At the r²SCAN+rVV10 level, HgO2Pb in No. 62 shows a hole effective mass in the heaviest direction of 5.18 m0, a VB1–VB2 splitting at the VBM of 0.15 eV, a minimum energy separation to the next conduction band for states near the CBM of 0.00 eV, a closest approach in energy of the top valence band to the next lower band around the VBM of 0.00 eV, a hole effective mass along the lightest in-plane direction of 1.30 m0 and an in-plane hole effective mass anisotropy (max/min) of 1.1. According to a calculation of effective masses (r²SCAN on HSE06+D3's structure, without spin-orbit coupling), 12R-I2Pb in No. 166 has an effective hole mass mh* along the direction of smallest mass of 0.65 m0, a hole effective mass in the heaviest direction of 0.79 m0, a VB1–VB2 splitting at the VBM of 0.95 eV, a minimum energy separation to the next conduction band for states near the CBM of 0.04 eV and a closest approach in energy of the top valence band to the next lower band around the VBM of 0.48 eV.